First-principles data

wurtzite AlN, lithium–titanium defect pair (Li(Al)–Ti(Al)), charge +1, spin 1, about C1 symmetry, nucleus: Al with 4 N at 1.87 to 1.89 Å, 1.89 Å from the atom with the most spin by HSE06 (remark: the ground state is unsure; the isotropic part lacks core polarization) -> ²⁷Al isotropic hyperfine coupling constant -14.6 MHz, ²⁷Al anisotropic hyperfine constant b (A∥ = a + 2b) 0.77 MHz
gaseous TeF6, name: tellurium hexafluoride by binary-encounter-Bethe (BEB) theory on G0W0 levels//ωB97X-D3(BJ) (remark: not checked against measurements) -> total electron-impact ionization cross section at 500 eV 6.13 Å², total electron-impact ionization cross section at 1000 eV 3.93 Å²
Zn at the Σ13 symmetric tilt grain boundary of fcc Cu with boundary plane (510) and tilt axis [001], one solute per 0.98 nm² of boundary area by PBEsol (remark: the same calculation in r2SCAN missed its lab check) -> energy change on moving the solute from a substitutional site in bulk Cu to the most stable segregation site -0.23 eV
BN (F-43m), silicon–hydrogen defect pair (Si(B)–H(i)), charge 0, C3v symmetry, atom: the defect's H, with 1 Si and 3 B as neighbours by r²SCAN -> highest single-atom vibrational wavenumber with all other atoms frozen 2665 cm^-1, single-atom vibrational frequency along the axis of intermediate stiffness with all other atoms frozen 1787 cm^-1, lowest principal Einstein frequency of the atom with the rest of the lattice held fixed 1784 cm^-1
4H-SiC, arsenic–scandium defect pair (As(Si)–Sc(Si)), 4H polytype, charge +1, spin 1/2, on the hexagonal site of Si and the quasi-cubic site of Si, about Cs symmetry, nucleus: Si with 4 C at 1.86 to 1.90 Å, 1.88 Å from the atom with the most spin by DD-PBE0 on HSE06 geometries -> net spin within the atom's Voronoi cell 0.006 electrons
individual H atom on the (100) surface of Al by transition-state theory on PBEsol with r²SCAN+rVV10's prefactor (remark: the same calculation in r2SCAN+rVV10 missed its lab check on barriers) -> hop frequency per pathway in the easiest direction at 25 °C 1.2e+10 s⁻¹, hop frequency per pathway in the easiest direction at 100 °C 5.8e+10 s⁻¹, hop frequency per pathway in the easiest direction at 250 °C 3.8e+11 s⁻¹, hop frequency per pathway in the easiest direction at 400 °C 1.1e+12 s⁻¹
[Pb(HPO4)(H2O)5] in aqueous solution, pentagonal pyramidal, singlet, ligand bound by 1 phosphoryl O, protonated at phosphoryl O; ligand, in any protonation state: phosphate by ωB97M-V/SMD//B3LYP-D4 with 12 explicit outer waters -> intrinsic atomic orbital charge summed over the explicit outer waters -0.13 e
N on O's site near the interface of amorphous SiO2 on amorphous InGaZnO4, 1.3 Å into the amorphous InGaZnO4 from interface 1, at a site bonded to 1 Ga + 2 In by TASK (remark: one site in one model; not converged with the cell's size; the same calculation in HSE06 missed its lab check) -> effective U for charge state 0 1.18 eV
reaction of TaCl5 with CH3CH2OH to form Ta(CH3CH2O)Cl4 and HCl in the gas phase by ωB97M-V//ωB97X-D3(BJ) (remark: this method missed its lab check on transition metals' reaction enthalpies) -> H(products) − H(reactants) at 298 K -42.4 kJ/mol, reaction Gibbs energy Δ_rG at 100 °C and 1 bar -39.3 kJ/mol, reaction Gibbs energy Δ_rG at 200 °C and 1 bar -37.9 kJ/mol, reaction Gibbs energy Δ_rG at 300 °C and 1 bar -36.4 kJ/mol, reaction Gibbs energy Δ_rG at 400 °C and 1 bar -34.9 kJ/mol
GaN(10-10) surface with one NH2 on every surface Ga atom and one H on every surface N atom, etch step *Ga + *NH2 + HCl(g) + H2O(g) → *Ga-Cl + H2O(g) + NH3(g) (HCl turning NH2 into NH3, with H2O as the proton's relay), simulation box with 0.99 nm² in-plane area by rev-vdW-DF2//r²SCAN+rVV10 (remark: not checked against measurements) -> simultaneous adsorption energy of both reactant molecules (below zero when bound) -1.01 eV, reaction energy from separated reactants to separated products -0.98 eV, reaction energy from separated reactants to separated products at the most favorable site found -1.09 eV, reaction energy from separated reactants to adsorbed products -1.86 eV, E_des (both gaseous products together) 0.87 eV
zinc-blende ZnS, manganese interstitial (Mn(i)) by r²SCAN with HSE06 band edges (remark: a lower state may be missing; less sure for a partly filled d or f shell; the host's gap may be too narrow) -> (2+/+) thermodynamic transition level above the valence band edge 2.12 eV, (2+/+) thermodynamic transition level below the conduction band edge 1.26 eV, (+/0) thermodynamic transition level above the valence band edge 3.07 eV, (+/0) thermodynamic transition level below the conduction band edge 0.31 eV
antiparallel bilayer of Bi2Se3 in AbCaB CbAcB stacking, stacking written from the bottom layer up, anion sites capitalized by HSE06 on r²SCAN+rVV10 geometries (remark: not checked against measurements) -> calculated bandgap energy 1.10 eV